When YGeBi(001) surface (Cmcm) (slab thickness = 10.4 Å) is calculated with r²SCAN+rVV10+SOC (remark: doubtful: it includes the strain energy of another functional's geometry), the E_surf is 0.80 J m⁻².
We ran PBEsol on a neutral Rh-on-Nb antisite in NbRh5Si (P4/mmm) (28-atom cell) and found that its density of electronic states g(E) within roughly 0.4 eV on either side of the Fermi level is 0.856 states/eV per atom.